DFT results

## Ti6NiAs2 [No. 189]
r²SCAN results
E_form: -0.76 eV atom⁻¹

## ordered Sn0.25Ge0.125Si0.625 [No. 35]
HSE06 results
E_form: 0.12 eV atom⁻¹

## Al5P3BiSb [No. 160]
r²SCAN+SOC results
E_form: -0.39 eV atom⁻¹

## Na2MgCdAs2 [No. 115]
PBEsol results
E_form: -0.50 eV atom⁻¹